At the rVV10+U+SOC level, cubic ErPt3 (space group Pm-3m, no. 221) (remark: doubtful) shows a density of states N(E) averaged over approximately EF ± 0.2 eV of 0.687 states/eV per atom. According to PBEsol, Hf3Zr3FeBi2 (space group P-62m) has a density of states N(E) averaged over approximately EF ± 0.2 eV of 0.964 states/eV per atom. At the r²SCAN level, CoIr3Ge2 (space group P-6m2) (at 8 GPa) shows a density of states N(E) averaged over approximately EF ± 0.2 eV of 0.561 states/eV per atom. At the rev-vdW-DF2 level, tetragonal Ba2Pt2Pd2P3 (space group I-4m2, no. 119) shows a density of states N(E) averaged over approximately EF ± 0.2 eV of 0.453 states/eV per atom. According to vdW-DF-C09, monoclinic Fe2Pt3Ni2 (space group Cm, no. 8) has a density of states N(E) averaged over approximately EF ± 0.2 eV of 1.057 states/eV per atom, a spin polarization near the Fermi level of -50.10 % and a largest local spin magnetic moment μ_spin of 2.931 μB. According to r²SCAN, monoclinic WPd6Au2 (space group C2/m, no. 12) has a density of states N(E) averaged over approximately EF ± 0.2 eV of 0.739 states/eV per atom. At the HLE17 level, Fe2NiAl3 (space group P4/mmm) (on the lattice of Fe2IrAl3) shows a density of states N(E) averaged over approximately EF ± 0.2 eV of 0.620 states/eV per atom, a spin polarization near the Fermi level of -46.78 % and a largest local spin magnetic moment μ_spin of 2.162 μB. At the r2SCAN+rVV10 level, trigonal CuGa2S4 (space group P-3m1, no. 164) (lattice fixed to that of CrGa2S4) shows a density of states N(E) averaged over approximately EF ± 0.2 eV of 0.405 states/eV per atom. According to WC, tetragonal AuCd4 (space group I4/m, no. 87) has a density of states N(E) averaged over approximately EF ± 0.2 eV of 0.368 states/eV per atom. According to r²SCAN, tetragonal Ta2Si (space group I4/mcm, no. 140) (+0.8% [110] uniaxial strain) has a density of states N(E) averaged over approximately EF ± 0.2 eV of 0.498 states/eV per atom, a ΔE vs. the undeformed cell of 0.992 meV per atom and a uniaxial tensile stress (negative in compression) of 2.569 GPa. According to HSE06, tetragonal LaCoGe3 (space group I4mm, no. 107) has a density of states N(E) averaged over approximately EF ± 0.2 eV of 0.269 states/eV per atom. At the SCAN level, monoclinic TiSnPtTe6 (space group Cm, no. 8) (biaxially strained by -3.6% in the (010) plane) shows a density of states N(E) averaged over approximately EF ± 0.2 eV of 0.201 states/eV per atom. According to PBEsol+SOC, tetragonal LaCoGe (space group P4/nmm, no. 129) has a density of states N(E) averaged over approximately EF ± 0.2 eV of 0.566 states/eV per atom, a largest local spin magnetic moment μ_spin of 0.475 μB and a maximum on-site orbital magnetic moment (absolute value) of 0.022 μB. According to r2SCAN+SOC, tetragonal Ti2WGe2 (space group P4/mbm, no. 127) has a density of states N(E) averaged over approximately EF ± 0.2 eV of 0.323 states/eV per atom. At the AM05 level, hexagonal Mn3Ge (space group P6_3/mmc, no. 194) shows a density of states N(E) averaged over approximately EF ± 0.2 eV of 1.315 states/eV per atom, a spin polarization near the Fermi level of 52.96 % and a largest local spin magnetic moment μ_spin of 1.431 μB. Experiment gives Mn3Ge (P63/mmc) an ordered moment of 2.4 μB (D0_19, for Mn, 77 K, composition Mn3.4Ge). According to HSE06, orthorhombic HgCd2SnS4 (space group Cmmm, no. 65) (lattice fixed to that of HgPb2SnS4) has a density of states N(E) averaged over approximately EF ± 0.2 eV of 0.127 states/eV per atom.